Computed values

Ba2ZnS2F2 (P-4m2) (at 300 K) was studied in r²SCAN, where its cutoff frequency for 50% of the phonon heat transport equals 49 cm^-1 and its cutoff frequency for 90% of the phonon heat transport equals 135 cm^-1.
Within r2SCAN+rVV10, Ba3In2As4 (C2/c, monoclinic) (T = 600 K) is found to have a cutoff frequency for 50% of the phonon heat transport of 27 cm^-1 and a cutoff frequency for 90% of the phonon heat transport of 82 cm^-1.
PbO2 (C2/m) (at 300 K) was studied in r²SCAN, where its cutoff frequency for 50% of the phonon heat transport equals 49 cm^-1 and its cutoff frequency for 90% of the phonon heat transport equals 160 cm^-1.
Within r2SCAN+rVV10, Ca5In2Sb6 (Pbam, orthorhombic) (T = 300 K) is found to have a cutoff frequency for 50% of the phonon heat transport of 35 cm^-1 and a cutoff frequency for 90% of the phonon heat transport of 90 cm^-1.
Ba2RuO2Se2 (C2/m) (at 600 K) was studied in r²SCAN, where its cutoff frequency for 50% of the phonon heat transport equals 50 cm^-1 and its cutoff frequency for 90% of the phonon heat transport equals 168 cm^-1.
Within r2SCAN+U, La2CoInO6 (P21/c, monoclinic) (T = 600 K) is found to have a cutoff frequency for 50% of the phonon heat transport of 53 cm^-1 and a cutoff frequency for 90% of the phonon heat transport of 220 cm^-1.
Within r²SCAN, CdAl4As4Se (R3m, rhombohedral) (T = 600 K) is found to have a cutoff frequency for 50% of the phonon heat transport of 82 cm^-1 and a cutoff frequency for 90% of the phonon heat transport of 128 cm^-1.
Within r²SCAN, SmAsO4 (samarium arsenate) (I41/amd, tetragonal) (T = 300 K) is found to have a cutoff frequency for 50% of the phonon heat transport of 64 cm^-1 and a cutoff frequency for 90% of the phonon heat transport of 163 cm^-1.
Within r²SCAN, pyrochlore ytterbium ruthenate (T = 300 K) is found to have a cutoff frequency for 50% of the phonon heat transport of 49 cm^-1 and a cutoff frequency for 90% of the phonon heat transport of 189 cm^-1.
Within r2SCAN+rVV10, ordered SnSe0.5S0.5 (P21/m, monoclinic) (T = 300 K) is found to have a cutoff frequency for 50% of the phonon heat transport of 42 cm^-1 and a cutoff frequency for 90% of the phonon heat transport of 142 cm^-1.
Within r2SCAN+U, MnFeP4O12 (manganese iron cyclotetraphosphate) (C2/c, monoclinic) (T = 300 K) is found to have a cutoff frequency for 50% of the phonon heat transport of 77 cm^-1 and a cutoff frequency for 90% of the phonon heat transport of 295 cm^-1.
Sm2NiMnO6 (P21/c) (at 600 K) was studied in r2SCAN+U, where its cutoff frequency for 50% of the phonon heat transport equals 58 cm^-1 and its cutoff frequency for 90% of the phonon heat transport equals 202 cm^-1.
Within r2SCAN+U, YFeW2O8 (P-1, triclinic) (T = 600 K) is found to have a cutoff frequency for 50% of the phonon heat transport of 55 cm^-1 and a cutoff frequency for 90% of the phonon heat transport of 363 cm^-1.
LaYZn2As2O2 (P4mm, tetragonal) (T = 300 K) was studied in r²SCAN, where its cutoff frequency for 50% of the phonon heat transport equals 61 cm^-1 and its cutoff frequency for 90% of the phonon heat transport equals 362 cm^-1.
RbMnAs (P4/nmm, tetragonal) (T = 300 K) was studied in r2SCAN+rVV10, where its cutoff frequency for 50% of the phonon heat transport equals 50 cm^-1 and its cutoff frequency for 90% of the phonon heat transport equals 104 cm^-1.
Ba2Hf3O8 (C2/m, monoclinic) (T = 600 K) was studied in r²SCAN, where its cutoff frequency for 50% of the phonon heat transport equals 46 cm^-1 and its cutoff frequency for 90% of the phonon heat transport equals 147 cm^-1.